| Formula | Space group | Theory | Lowest d-d exciton energy (BSE) [eV] |
|---|---|---|---|
| Mg3VS4 | Cmmm, No. 65 | the spin-polarised Bethe-Salpeter equation (on G0W0's levels from HSE06) | 1.30 |